crystal	symmetry	system	method	remark	log10 of the diffusivity in m²/s (100 °C)	log10 of the diffusivity in m²/s (400 °C)	log10 of the diffusivity in m²/s (800 °C)	activation energy of diffusion (Arrhenius slope at 400 °C) [eV]	log10 of the diffusion prefactor D0 in m²/s (400 °C)
titanium trialuminide (TiAl3)	I4/mmm	interstitial F diffusion, in the slowest direction, along [001]	r2SCAN+rVV10 + harmonic transition-state theory on rescaled r2SCAN geometries and vibrations	not checked against measurements	-15.7	-11.5	-9.6	0.69	-6.4
tungsten (W)	Pm-3n	interstitial F diffusion	r2SCAN+rVV10 + harmonic transition-state theory on rescaled r2SCAN geometries and vibrations	not checked against measurements	-15.1	-11.4	-9.7	0.62	-6.7